DFT results

rev-vdW-DF2//r2SCAN+rVV10 run on amorphous SiO2 with 4.1 OH/nm², reaction O-H* + RuO4 → O-RuO3(OH)* at a full inhibitor layer of pivalic acid (bound by tBuCOOH + OH* → C5H9O2* + H2O; 2.8 per nm²), less one molecule per cell,, 1.45 nm² cell (remark: not checked against measurements; one patch of a glass that a learned potential made; the slab has a lower form) finished: energy of the transition state with respect to the separated reactants = 0.93 eV, energy barrier with respect to the adsorbed state = 1.38 eV, shift of the transition-state energy by the inhibitor, inhibited less uninhibited surface, each at its best site = 0.22 eV, ΔE_rxn (separated reactants → adsorbed products) = 0.72 eV